Computed values

α-cristobalite SiO2(101) with 4.9 single silanols per nm², band of the O-H stretch of weakly hydrogen-bonded OH bonded to Hf and Si (one mode per cell) at the reacting site after the step O-HfCl3* + H2S → O-HfCl2(SH)* + HCl (earlier: HfCl4 binds at O-H and loses Cl as HCl), 1.6 nm² cell
functional: r²SCAN+rVV10
remark: such values missed their lab check in r2SCAN+rVV10; the product may have lower forms
harmonic wavenumber: 3594 cm-1
harmonic wavenumber with D in place of H: 2617 cm-1

Si, O$_{\mathrm{i}}$-F$_{\mathrm{i}}$ pair, charge +1, C1 but nearly Cs symmetry, local vibrational mode: the 3rd highest of 3, mainly a stretch of Si-F
functional: PBEsol at r²SCAN's lattice
harmonic wavenumber (64-site cell, one k-point): 556 cm-1